{"compound": "intact Si-O bond near the HfSiO4/Si interface on the (001) face", "system": "0.1 Å into the Si from interface 1, the upper (001) face of Si against HfSiO4, total charge 0, reaction: Si-O + H2 → Si-H + H-O", "method": "HSE06", "remark": "one path at one site in one model; not checked against measurements", "energy of the initial state relative to the neutral site alone and H2 in the gas [eV]": 0.27, "energy of the transition state relative to the neutral site alone and H2 in the gas [eV]": 2.34, "energy of the final state relative to the neutral site alone and H2 in the gas [eV]": 1.25}